DFT results

* diamond cubic silicon, interstitial Au atom, charge 0, spin 1/2, about Td symmetry, nucleus: Si with 4 Si at 2.35 to 2.44 Å and 1 Au at 2.77 Å, 2.77 Å from the atom with the most spin, mean of 6 alike: r2SCAN on HSE06 geometries (remark: this charge is never the stable one; probably depends on the cell's size) net spin on the atom (in its Voronoi cell) 0.012 electrons